{"compound": "Li4Y3GaSe8", "space_group": "No. 160", "method": "PBEsol", "remark": "doubtful", "directionally averaged hole effective mass (harmonic mean) [m_e]": 1.301}
{"compound": "Zn2PCl", "space_group": "P-4m2", "method": "r²SCAN", "theoretical E_g [eV]": 0.5}
{"compound": "SrMn2Si2", "space_group": "No. 99", "method": "PBE", "ΔH_f [eV per atom]": -0.1}
{"compound": "Na6O2BrI", "space_group": "No. 123", "method": "PBE", "conduction-band effective mass [m_e]": 0.29}
{"compound": "samarium(II) sulfide", "space_group": "No. 225", "system": "-1% uniaxial deformation along [110]", "method": "PBEsol", "mean density of states in a window of roughly ±0.2 eV centred on E_F [states/eV per atom]": 4.009, "⟨v_F⟩ [10⁵ m/s]": 0.533, "spin polarization ratio near the Fermi energy [%]": 95.59, "max. atomic spin moment m_s [μ_B]": 5.462, "strain energy per atom [meV atom⁻¹]": 0.719, "applied uniaxial stress (σ > 0 for tension) [GPa]": -0.936}
{"compound": "3R-MoS2", "space_group": "R3m", "system": "-1% biaxial strain in the (0001) plane", "method": "PBE+D3(BJ)", "theoretical E_g [eV]": 0.8}
{"compound": "WMo3S6Te2", "space_group": "No. 44", "system": "-1.5% isotropic strain within the (010) plane", "method": "r²SCAN+D3(BJ)", "volume [Å³ per atom]": 20}
{"compound": "Hf2CN", "space_group": "No. 123", "system": "+1% isotropic strain within the (100) plane", "method": "WC", "mean density of states in a window of roughly ±0.2 eV centred on E_F [states/eV per atom]": 0.229, "⟨v_F⟩ [10⁵ m/s]": 8.770}